When nickel at the Σ5 (001) twist grain boundary in body-centered cubic molybdenum (one solute atom per 0.99 nm²) is calculated with RPBE (remark: the same calculation in r2SCAN missed its lab check), the impurity segregation energy from substitutional solution in bulk molybdenum, energetically most favourable site (negative if bound) is -1.10 eV.